Task: estimate the r2SCAN + Boltzmann transport with a constant relaxation time result for Y3Cu4Si4 in Immm (r2SCAN structure, axes a < b < c) (remark: this method missed its lab check on Hall coefficients for a constant mean free path; so anisotropic that a polycrystal's value can lie far from the mean).
Answer: ordinary low-field Hall coefficient RH for B ∥ a at 295 K (negative for electrons) 3.92 ×10⁻¹⁰ m³/C, ordinary Hall coefficient R0 at 295 K in a weak field parallel to b (negative for electron-like carriers) 0.683 ×10⁻¹⁰ m³/C, ordinary Hall resistivity per unit field ρH/B at 295 K for weak B along c (negative for electron-like conduction) 9.58 ×10⁻¹⁰ m³/C and directionally averaged low-field Hall coefficient R0 at T = 295 K 4.73 ×10⁻¹⁰ m³/C